Al2O3 with a crystalline Mo3HfN4 overlayer, with 7 O/nm² at the interface by r²SCAN (remark: a learned potential made the glass; this method failed its lab check) => EWF 4.484 eV
ZrO2 with a crystalline Zr3TaN4 overlayer by r²SCAN (remark: a learned potential made the glass; this method failed its lab check) => EWF 3.447 eV